Computed values

With r2SCAN+D4+SOC, we obtain for the (100) surface of Al2BP2As [I-4m2] (7.3 Å film) a calculated band-gap energy of 0.36 eV.

With HSE, we obtain for the (010) facet of InAl<sub>2</sub>As<sub>3</sub> (indium aluminum arsenide) [Cc] (12.3-Å-thick slab) an IP of 5.61 eV.